compound  symmetry  functional  N_v*K* for holes (HSE06)  HSE06 hole effective mass along the lightest direction [m₀]  maximum effective mass of holes over all directions with the HSE06 hybrid functional [m₀]  HSE06 minimum direct VB1–VB2 splitting near the VBM [eV]  assured p-type complexity factor at the HSE06 level  assured HSE06 hole DOS effective mass [m₀]
Mg9Sb2AsN3  P4/mmm, No. 123  HSE  1.3  0.29  0.88  0.04  1.3  0.44